Simulation summary

Task: estimate the r2SCAN-D4//PBE0-D3(BJ) result for the gas-phase reaction SiH3(NHEt) → SiH3(NH2) + C2H4 (remark: not checked against measurements).
Answer: enthalpy of reaction at 298 K 70.8 kJ mol⁻¹

Task: estimate the a mean-field microkinetic model on optB88-vdW//rev-vdW-DF2 (worse than guessing on published processes) result for thermal (plasma-free) ALD of Mo on Mo(110), Mo(CO)₆ + O₂ chemistry (doses: 10 Pa for 2 s then 100 Pa for 10 s, with 5 s purges) (remark: this model missed its lab check; the model has no sink for the precursor's carbon, so any that stays limits growth; saturation is unsure, as dense layers rebuild the surface; self-limited growth, with solid MoO2 favoured).
Answer: net Mo GPC at 100 °C 2.9 atoms/nm²

Q: What does r2SCAN on HSE06 geometries give for the V_{Ge} defect in diamond-cubic germanium (Fd3̄m, No. 227) (at the measured lattice, charge -3, spin 1/2, about C1 symmetry, nucleus: Ge with 4 Ge at 2.46 to 2.52 Å, 5.63 Å from the atom with the most spin) (remark: probably depends on the cell's size; sensitive to the k-mesh; the isotropic part lacks core polarization)?
A: The ⁷³Ge isotropic HF parameter a is -7.71 MHz and the uniaxial part (A∥ − A_iso)/2 of the Ge-73 hyperfine tensor is -1.02 MHz.

Task: estimate the r²SCAN result for F on O's site in amorphous InGaZnO4 of low density (5.24 g/cm³) (at an O site originally bonded to Zn at 1.99 Å, Zn at 2.00 Å, In at 2.05 Å, In at 2.16 Å) (remark: a learned potential made the glass; not checked against measurements; one site in one model).
Answer: energy of the oxygen vacancy filling reaction with half a molecule of F₂ (defect charge 0 unfilled and +1 filled, Fermi level at the conduction band minimum, negative if favoured) -4.14 eV and energy of the oxygen vacancy filling reaction with half a molecule of F₂ (defect charge +2 unfilled and +1 filled, Fermi level at the conduction band minimum, negative if favoured) -3.98 eV

Task: estimate the HISS result for O vacancy in the vicinity of the a-In₃GaZn₂O₈/a-Al₂O₃ interface (1.3 Å into the amorphous Al2O3 from interface 1, total charge +1, reaction: H in the O vacancy → the vacancy + H on a nearby anion) (remark: one path at one site in one model; an end point may not be fully relaxed; not checked against measurements).
Answer: barrier height for the reverse reaction 1.16 eV

Task: estimate the PBE0-D3(BJ)//ωB97X-D3(BJ) result for the gas-phase ion-pair formation e⁻ + Mo(EtCp)2H2 → Mo(EtCp)H2⁺ (rearranged) + EtCp⁻ + e⁻ (remark: not checked against measurements).
Answer: thermochemical threshold at 0 K 9.63 eV

Q: What does ωB97M-V/C-PCM//B3LYP-D4 give for the aqueous cleavage of the Si-H bond of Si-H on the dimer of a nine-atom cage cut from Si(100) and capped with H (a cluster model of silicon) by F⁻ (associative attack at 1 molar etchant, with 3 more water molecules included explicitly) (remark: this method missed its lab check; B3LYP-D4 and ωB97M-V disagree, so the saddle may be misplaced; a lower path may exist)?
A: The ΔG‡(25 °C, largest rise from reactants or any earlier minimum) is 141.9 kJ mol⁻¹ and the log10 of the Eyring rate constant per bond (s⁻¹) at 25 °C and 1 M etchant is -12.1.

Q: What does r²SCAN give for vacancy-mediated migration of Si in titanium diboride (TiB₂) (P6/mmm, No. 191) (on the Ti sublattice, in a pair with one Ti vacancy) (remark: not checked against measurements; may not be converged with the cell's size)?
A: The impurity–vacancy binding energy (positive if attractive) is 0.75 eV.

Q: What does HSE give for the (C_{O}–Hᵢ) defect complex in baddeleyite-type hafnium(IV) oxide (charge 0, spin 1/2, on the O site with 3 Hf at a mean 2.08 Å, about C1 symmetry, nucleus: O with 3 Hf at 2.05 to 2.13 Å, 2.86 Å from the atom with the most spin) (remark: this charge is never the stable one)?
A: The ¹⁷O hyperfine coupling (Axx + Ayy + Azz)/3 is -12.0 MHz, the oxygen-17 anisotropic hyperfine constant b, defined by A∥ = a + 2b is -5.00 MHz, the CQ(¹⁷O) is -0.77 MHz, the asymmetry of the EFG tensor is 0.59, the net unpaired spin inside the atomic Voronoi polyhedron is 0.034 electrons and the spin-up minus spin-down s occupation in the atom's PAW sphere is 0.002 electrons.

Q: What does r²SCAN give for O_i defect in amorphous In-Ga-Zn oxide, cation ratio In:Ga:Zn = 4:1:1 (site whose q = 0 optimized structure is a peroxide, cation distances 2.16 and 2.18 Å (both In) for one O, 2.07 Å (Zn), 2.32 Å (In) and 2.40 Å (In) for the other) (remark: a learned potential made the glass; not checked against measurements, and a related check on crystals missed; a single hole may be bound too weakly; one site in one model)?
A: The defect correlation energy U_eff is -0.46 eV.

Task: estimate the r2SCAN+rVV10//rev-vdW-DF2 result for the elementary step HCHO* + * → HCO* + H* on Ir(211) (remark: the same calculation in rev-vdW-DF2 missed its lab check).
Answer: barrier height from the adsorbed reactant to the transition state 0.10 eV and TS energy vs. gas-phase reactant -1.95 eV

Q: What does HSE give for the (V_{C}–V_{Si}) defect complex in 4H-carborundum (4H polytype, charge -3, spin 1/2, on the hexagonal site of C and the quasi-cubic site of Si, about Cs symmetry, nucleus: Si with 4 C at 1.88 Å, 3.06 Å from the atom with the most spin, mean of 2 alike) (remark: the isotropic part lacks core polarization)?
A: The ²⁹Si HFC Axx (principal value of smallest magnitude) is -22.4 MHz, the ²⁹Si A-tensor principal component of second-largest magnitude is -23.1 MHz and the silicon-29 hyperfine interaction along the principal axis of strongest coupling is -29.3 MHz.